Computed values

compound	theory	remark	result
CaSnO3/KTaO3, strained to KTaO3 (001)	a dielectric-dependent hybrid+SOC	this method failed a lab check: barrier for electrons	electron barrier from the first layer into the second -0.436 eV
film of Ti3Cu4 on CdS(10-10)	r²SCAN	-	interface energy -0.82 J/m²
RbF(100) (Fm-3m) on top of MgH2(100) (P42/mnm)	r²SCAN+rVV10 with HSE06 band edges	-	valence offset (film less substrate) -3.12 eV; conduction offset (film less substrate) -0.26 eV
Zn0.625Cd0.25Mg0.125S0.125Se0.8125Te0.0625/Hg0.25Zn0.375Mg0.375S0.0625Se0.9375, strained to InP (001)	HSE06+SOC	-	electron barrier from the first layer into the second -0.246 eV; hole barrier from the first layer into the second 0.137 eV; calculated first layer's gap 1.944 eV; calculated second layer's gap 1.834 eV
Y2C(0001) (R-3m) grown on Mo2N(001) (I41/amd)	r²SCAN+rVV10	-	work of separation 2.94 J/m²; shortest distance across 2.51 Å; contact potential 0.33 eV
PtSeS on PdS2	HSE06 with r²SCAN's spin-orbit shift	-	calculated lower sheet's gap 2.214 eV; calculated upper sheet's gap 2.111 eV
SrPd5(0001) (P6/mmm) grown on PdF4(100) (Fdd2)	r²SCAN+rVV10	-	shortest distance across 2.08 Å; interface dipole -5.40 eV
VTc(110) (Pm-3m) contact to Cu2O(110) (Pn-3m)	r²SCAN+rVV10 with HSE06 band edges	this method failed a lab check: a barrier's change between two metals on one substrate	electron barrier 1.03 eV; hole barrier 0.92 eV